DFT results

formula & symmetry & system & theory & result & measured \\
\hline
Hf$_{2}$CdO$_{5}$ & Cmcm & - & r2SCAN & cell volume per atom 14.3 Å³ per atom & - \\
ZrGeO$_{4}$ (zirconium germanate) & I4$_{1}$/a & - & HSE06 & E$_{f}$ -2.66 eV atom⁻¹ & - \\
MoHf$_{2}$O$_{7}$ & P$\bar{1}$ & - & r2SCAN+rVV10 & E$_{f}$ -3.12 eV atom⁻¹ & - \\
GeReO4 & Cmmm & - & r2SCAN & cell volume per atom 10.3 Å³ per atom & - \\
TaHfTh$_{2}$Sb$_{2}$ & Immm & - & r2SCAN & magnetic moment per atom 0.00 μB per atom & - \\
LiGa2AsS2 & I-4m2 & - & r2SCAN & magnetic moment per atom 0.00 μB per atom & - \\
MgGa2O2 & P3m1 & - & r2SCAN & cell volume per atom 12.4 Å³ per atom & - \\
Sn$_{2}$Sb$_{2}$Te$_{5}$ & C2/m & - & G₀W₀@HSE06 with spin-orbit coupling & E$_{inv}$ (G0W0, negative for inverted bands) 0.00 eV; energy margin of the topological classification (G0W0) 0.00 eV & - \\
Cr$_{2}$SiOSe$_{4}$ & R3m & - & r2SCAN+rVV10 & E$_{f}$ -1.14 eV atom⁻¹ & - \\
Fe9Ti3O16 & P1 & - & r2SCAN+U & bulk elastic modulus 177 GPa & - \\
ReMgN$_{3}$ & P2$_{1}$ & - & r2SCAN & calculated bandgap 2.06 eV & - \\
Heusler MnCo$_{2}$Si & Fm$\bar{3}$m & double counting: fixed, kelvin: 600 & r2SCAN+DMFT at 600 K with a fixed double counting, paramagnetic & DMFT bandgap E$_{g}$ in the PM phase 0.0 eV; largest persistent on-site moment along one axis in the paramagnetic DMFT solution 3.20 μ_B; largest equal-time local moment along one axis in DMFT 3.45 μ_B & MnCo2Si (full-Heusler, Fm-3m): band gap = 0 eV (metallic, no gap) \\